DFT results

InNi2OF5 (space group I41md, no. 109)
functional: r2SCAN+U
E_form: -2.2 eV/atom

Zn3Li2NaP3 (space group P3m1, no. 156), without spin polarization
functional: r2SCAN+rVV10
E_form: -0.4 eV/atom